Computed values

r²SCAN predicts that the (F_O + Al_Ti) complex in tetragonal SrTiO₃ (charge 0, on the O site with 2 Ti at 1.96 Å and 4 Sr at 2.76 Å) (remark: such values missed their lab check, which had only other elements) has an initial-state Sr 3d binding-energy shift from the perfect crystal (mean over 2 atoms 3.0 Å from the defect's centre, the lower in value of 2 sorts there) of 0.01 eV, an initial-state Sr 3d binding-energy shift from the perfect crystal (mean over 2 atoms 3.0 Å from the defect's centre, the higher in value of 2 sorts there) of 0.07 eV and an initial-state Ti 2p binding-energy shift from the perfect crystal (one atom 3.2 Å from the defect's centre) of -0.20 eV.